DFT results

At the DFT (r2SCAN) level, Ca1 Cu2 in No. 227 shows a net moment of 0.00 μB/atom.
According to DFT (r2SCAN), Fe1 P1 V1 in No. 62 has a net moment of 0.00 μB/atom.
At the hybrid DFT (HSE06) level, Ag2 As1 Cu1 S4 in No. 82 shows a net moment of 0.00 μB/atom.
At the DFT (r2SCAN) level, Fe8Co in I4/mmm shows a net moment of 2.56 μB/atom.
At the r2SCAN+rVV10 level, Li8 Pb3 in No. 166 shows a net moment of 0.00 μB/atom.
According to DFT (r2SCAN), Al1 Fe2 V1 in No. 225 has a net moment of 0.00 μB/atom.
According to PBE0, Cs1 F6 La1 Sr1 in No. 174 has a net moment of 0.00 μB/atom.
According to DFT (PBEsol), Mn₂AlB₂ MAB phase has a net moment of 0.00 μB/atom.
According to DFT (r2SCAN), Co1 O8 Ta2 Zn2 in No. 15 has a net moment of 0.00 μB/atom.
According to DFT (r2SCAN), H1 K1 S1 in No. 11 has a net moment of 0.00 μB/atom.
According to r2SCAN+rVV10, AuGaSn in P4/nmm has a net moment of 0.00 μB/atom.
At the DFT (r2SCAN) level, Ga3 Ge1 Ni4 in No. 146 shows a net moment of 0.00 μB/atom.
According to hybrid DFT (HSE06), Ce1 Cu2 S4 Tl2 in No. 12 has a net moment of 0.00 μB/atom.
At the DFT (r2SCAN) level, VPd2Cu in I4/mmm shows a net moment of 0.00 μB/atom.
At the DFT (r2SCAN) level, P2 Sr1 Zr1 in No. 166 shows a net moment of 0.00 μB/atom.
At the r2SCAN+rVV10 level, Al1 B1 Cu2 Se4 in No. 82 shows a net moment of 0.00 μB/atom.
At the hybrid DFT (HSE06) level, Cu2ZnGeTe3S in Cm shows a net moment of 0.00 μB/atom.
According to DFT (r2SCAN), Ba1 O4 Sr3 in No. 65 has a net moment of 0.00 μB/atom.
According to DFT (r2SCAN), Er5 Pt2 Tl4 in No. 55 (remark: 4f moments left out) has a net moment of 0.00 μB/atom.
According to DFT (r2SCAN), Y3Pd2Si3 in Cmcm has a net moment of 0.00 μB/atom.
At the r2SCAN+rVV10 level, Bi1 Sb1 Te3 in No. 10 shows a net moment of 0.00 μB/atom.
At the DFT (r2SCAN) level, Ca2 Ce1 O4 in No. 55 shows a net moment of 0.00 μB/atom.
According to r2SCAN+rVV10, B2 Mg1 O6 Sn1 in No. 148 has a net moment of 0.00 μB/atom.
According to DFT (r2SCAN), Cu4 Lu3 Si4 in No. 71 has a net moment of 0.00 μB/atom.